Simulation summary

At the HSE06 (partly with r2SCAN force constants) + T-matrix and Boltzmann transport level, Ge on Sb's site in AlSb [F-43m] (charge -1, no free-carrier scattering, 1e20 defects/cm³) (remark: the same calculation in r2SCAN missed its lab check on dopants that give free carriers) shows a mean phonon-defect scattering rate at 0.5 THz (mass perturbation only) of 0.010 ns⁻¹, a mean phonon-defect scattering rate at 1 THz (mass perturbation only) of 0.18 ns⁻¹, a mean phonon-defect scattering rate at 1.5 THz (mass perturbation only) of 1.3 ns⁻¹, a mean phonon-defect scattering rate at 2 THz (mass perturbation only) of 6.8 ns⁻¹ and a mean phonon-defect scattering rate at 3 THz (mass perturbation only) of 32 ns⁻¹.
At the B2GP-PLYP-D3(BJ)//ωB97X-D3(BJ) level, dissociative electron attachment to gas-phase SOF3 yielding F⁻ and SOF2 (remark: not checked against measurements) shows a 0 K thermochemical threshold energy of -2.48 eV.
According to r²SCAN, vacant O site near the boundary between non-crystalline Al2O3 and non-crystalline In3GaZn2O8 (1.3 Å into the amorphous Al2O3 from interface 1, total charge +2, reaction: H in the O vacancy + H on a nearby anion → the vacancy + H2) (remark: one path at one site in one model; an end point may not be fully relaxed; may include a change elsewhere in the stack; the path dips below its start; not checked against measurements) has a forward activation energy of 0.02 eV and a reaction energy ΔEr (EFS − EIS) of -0.37 eV.
At the ωB97M(2)//PBE0-D3(BJ) level, the gas-phase reaction Rh(acac)3 → Rh(acac)2 + acac (acac: acetylacetonato) (remark: not checked against measurements) shows a bond dissociation enthalpy at 298 K of 309.0 kJ mol⁻¹.
According to harmonic transition-state theory on RPBE//rev-vdW-DF2, the reaction Ir(cod)(Cp)* → Ir(cod)* + (Cp)* on Ir(211) (cod: 1,5-cyclooctadiene) (remark: the path may rise further; only an estimate, as no saddle converged) has a log10(k1/s⁻¹), forward step, T = 200 °C of 13.0, a log10(k1/s⁻¹), forward step, T = 300 °C of 13.1, a log10(k1/s⁻¹), forward step, T = 400 °C of 13.1, a log10 kb (s⁻¹ per site, unit coverages) at 300 °C of -16.2 and a log10 of the reactive uptake coefficient per gas-surface collision at T = 300 °C of -6.3.
According to r2SCAN+rVV10, Al,Y-codoped m-ZrO2 (P21/c), 6.25% Al and 6.25% Y per cation site, compensating V_O on 3.12% of O sites (no applied stress, one SQS realization with cell contents Zr28Al2Y2O62) has an effective coordination number (ECN) of Al of 5.2, an average bond length of Al of 1.914 Å, an effective coordination number (ECN) of Zr of 6.5, an average bond length of Zr of 2.132 Å, an effective coordination number (ECN) of Y of 6.8 and an average bond length of Y of 2.262 Å.
According to PBE0-D3(BJ), the gas-phase reaction VO(OtBu)3 → VO(OH)(OtBu)2 + Me2C=CH2 (remark: not checked against measurements) has a heat of reaction at 298 K (ΔH, negative if exothermic) of 83.0 kJ mol⁻¹ and a reaction entropy ΔSr (298 K, 1 bar) of 200 J/(mol K).
At the r²SCAN level, a Ga atom (bonded to 4 O and 1 H; to 4 O without the defect; 1.77 Å from the defect) at an O vacancy holding two H (charge +2; as one H on metal and a hydroxyl; the missing O was bonded to 2 Ga and 1 Zn; nearest metals Ga at 2.0 Å, Zn at 2.1 Å, Ga at 2.5 Å, Ga at 3.1 Å and In at 3.4 Å) in amorphous InGaZnO4 (remark: not checked against measurements; a learned potential made the glass; without the cell's charged background, about 0.2 eV higher per unit of positive charge; with the core hole its sign may differ) shows a Ga 1s binding energy shift in the initial-state approximation, relative to the Ga mean in the pristine film of 0.37 eV and a defect-induced initial-state shift in the Ga 1s binding energy of the same atom of 0.48 eV.
According to ωB97M-V//ωB97X-D3(BJ), the dissociation of gaseous MnBr(CO)2⁺ into Mn(CO)2 and Br⁺ (remark: not checked against measurements) has a ΔE of dissociation at 0 K of 8.67 eV.
According to HSE06+D3(BJ)//r2SCAN+rVV10, Cu_6 cluster supported on a MoSe2 monolayer (adsorbed without reacting with the surface) (remark: the same calculation in r2SCAN+rVV10 missed its lab check) has an energy of the heaped or upright form less the flat-lying form of -0.17 eV.
According to transition-state theory on optB88-vdW//r2SCAN+rVV10, the reaction [C2H5O]* + MoOCl4 → Cl* + [C2H5O]MoOCl3 at a full inhibitor layer of ethanol (bound by EtOH → C2H5O* + ½ H2; 6.7 per nm²) on bare (100) face of TiN (surface cell area 1.78 nm², p = 10 Pa) (remark: not checked against measurements; each molecule is taken to wait as the bound ion; from a constrained structure, not a true saddle; with estimated vibrations) has a base-10 logarithm of the reactive sticking coefficient, 400 °C of -10.8.
At the rev-vdW-DF2 level, loss of one H atom from adsorbed CHC to the surface, forming C2* and H*, on Si-terminated MoSi2(112) in the tetragonal phase shows a r(C···H) of the scissile bond in the transition structure of 1.87 Å, a transition-state imaginary-mode wavenumber with immobile slab atoms, sign dropped of 891 1/cm, a transition-state net Bader charge of the adsorbate of -2.63 e and a ΔE_ZPE‡ for the forward reaction of -0.18 eV.
At the HSE level, chlorine substituting for oxygen in amorphous indium zinc oxide with In:Zn = 2:1 (mean of the values at the individual sites) (remark: a learned potential made the glass; not checked against measurements; the sites that gave a value needn't be typical) shows an incorporation energy of ½Cl2 into the O vacancy (initial charge 0, final charge +1, Fermi energy at the CBM, negative if exothermic) of -2.01 eV.
At the r²SCAN level, a Zn atom (bonded to 4 O at 1.95 to 2.06 Å) in amorphous In-Ga-Zn-O (In:Ga:Zn = 5:1:6) (quenched structure 4, no defects) (remark: such values missed their lab check; a learned potential made the glass) shows a ⁶⁷Zn quadrupole coupling constant (C_Q) of -20.1 MHz and an electric field gradient asymmetry parameter of 0.28.
According to r²SCAN, Ir on Hf's site in monoclinic HfO2 [P21/c] (net spin 0 μB at charge -1 and 1 μB at charge -2) (remark: a lower electronic state was found; one charge is never the lowest (negative U); one vibration describes it poorly; from an extrapolated curve; such values missed their lab check) has a Huang–Rhys factor S for relaxation in charge state -2 from the geometry of charge state -1 of 89.
According to scalar-relativistic ωB97M-V, the Ni + Sn system (two neutral atoms in free space) (lowest unrestricted SCF solution located) (remark: unlike r2SCAN's) has a 2M_S at R = 0.35 Å of 0.00 and a 2M_S at R = 2.2 Å of 2.
According to GGA-PBEsol, polar orthorhombic (Pca21) HfO2 with Gd on 12.5% of the cation sites and Ta on 12.5% of the cation sites (stress-free, one quasi-random Hf24Gd4Ta4O64 cell) (remark: not checked against measurements) has a direction-averaged optical permittivity of 5.23.
At the rev-vdW-DF2 on r2SCAN+rVV10 geometries level, one K atom on free-standing graphene with a divacancy rebuilt as three pentagons and three heptagons (remark: the same calculation in r2SCAN+rVV10 missed its lab check) shows an E_sheet + E_free atom − E_sheet+atom at the most stable site of 2.37 eV, a transition-state energy for penetration relative to the free atom of 9.52 eV, an energy at the most stable site relative to an adatom on the pristine sheet of -1.12 eV and an ETS for penetration vs. adatom on the pristine sheet of 10.76 eV.
According to transition-state theory on rev-vdW-DF2//r2SCAN+rVV10, the reaction MoF6 → MoF5* + F* at a full inhibitor layer of acetylacetone (enol) (bound by Hacac → C5H7O2* + H*; 0.7 per nm²) on amorphous SiO2 with 4.1 OH per nm² (1.45 nm² cell, gas at 10 Pa) (remark: not checked against measurements; a product has no bond to the surface, and might desorb; from a constrained structure, not a true saddle; one patch of a glass that a learned potential made; the product can fall back, so it assumes a further step that takes 1 s; the slab has a lower form; with estimated vibrations) has a base-10 logarithm of the per-site net rate in s⁻¹ at 250 °C, assuming no competing reactions of -4.1, a base-10 logarithm of the per-site net rate in s⁻¹ at 400 °C, assuming no competing reactions of -4.8 and a base-10 logarithm of the per-site net rate in s⁻¹ at 550 °C, assuming no competing reactions of -6.1.
According to r²SCAN, diffusion of the Sb_As-Va_As complex in CuAu-I ordered In0.5Ga0.5As [P-4m2, #115] (an ordered alloy, path: the lowest for long-range travel, charge +1) (remark: a rival form or path lies close; not checked against measurements) has a migration volume (positive if pressure raises the barrier) of 0.3 Å^3, a rate of change of the diffusion barrier with equibiaxial tensile strain in the (001) plane of 73 meV/%, a smallest (signed) strain coefficient of the migration barrier over all orientations, uniaxial tension along tetragonal [100] of -8 meV/% and a (∂Em/∂ε)_max over orientations, uniaxial stress along [100] in the tetragonal setting, tension positive of 79 meV/%.
At the PBE0-D3(BJ)/SMD//B3LYP-D4 with no outer waters level, the aqueous conversion of [MoO3(C2H5O2)]⁻ (tetrahedral, singlet, ligand bound by 1 alcohol O, protonated at alcohol O) to [MoO2(C2H4O2)(OH)]⁻ (trigonal bipyramidal, singlet, ligand bound by 2 alcohol O) (balanced by liquid water; ligand, in any protonation state: ethylene glycol) (remark: not checked against measurements) shows a standard free energy change ΔG° at 25 °C of 10.3 kJ mol⁻¹.
At the transition-state theory on r2SCAN+rVV10 level, one Ar atom in amorphous SiBCN with 8% H (modelled as Si28B24N54C8H10) (at one cell's bottleneck, in a ring of 8 Si, 3 B and 11 N atoms, centred 1.98 Å from the nearest atom of the undisturbed glass, closest contact Ar to H 2.27 Å) (remark: not checked against measurements; the glass is a bond-switching model; uncertain by an order of magnitude or more; a real film may be far more permeable) shows a log₁₀ gas permeability in mol·m/(m²·s·Pa), that cell, dilute limit, 200 °C of -30.6 and a log₁₀ gas permeability in mol·m/(m²·s·Pa), that cell, dilute limit, 400 °C of -25.7.
At the RPBE level, a Si dangling bond back-bonded to three O atoms near the interface of SiO2 on the polar (0001) and (000-1) faces of 4H-SiC (4.6 Å into the amorphous SiO2 from interface 1, the Si face, (0001), of 4H-SiC against SiO2, total charge 0, reaction: Si-H → bare Si + H on a nearby anion) (remark: one path at one site in one model; the same calculation in HSE06 missed its lab check) shows a forward activation energy of 3.34 eV, a backward barrier of 1.36 eV and a reaction energy ΔEr (EFS − EIS) of 1.98 eV.
According to r²SCAN, P-4m2 Si3Ge with 1.9×10²⁰ In atoms/cm³ occupying 1.56% of the Ge positions (non-SOC calculation, ordered alloy host at its undoped r2SCAN lattice constants, periodic neutral impurity array) (remark: not checked against measurements; the Fermi level is uncertain) has a height of the valence-band maximum (VBM) above the Fermi energy of 0.107 eV and a conduction band edge energy measured from the Fermi level of 0.603 eV.